Formula & Functional & Remark & Harmonic ΔG$_{ads}$ at 200 °C, 10 Pa [eV] & Harmonic ΔG$_{ads}$ at 300 °C, 10 Pa [eV] & Harmonic ΔG$_{ads}$ at 400 °C, 10 Pa [eV] \\
\hline
BHCl$_{2}$/Mo(111) adsorption system & r2SCAN+rVV10//rev-vdW-DF2 & the same calculation in rev-vdW-DF2 missed its lab check on binding energies & -1.54 & -1.28 & -1.03 \\